{"formula": "Mn2SrF6", "sg": "P-31m", "case": "(10-11) facet, d_slab = 10.5 Å", "xc": "optB88-vdW", "EA [eV]": 2.43}
{"formula": "SnTiS3Se", "case": "neutral tin-on-titanium antisite defect (SnTi) (next to 4 S and 2 Se) in a sheet, 36-atom simulation cell", "xc": "DFT-PBEsol", "remark": "doubtful", "EA [eV]": 5.58}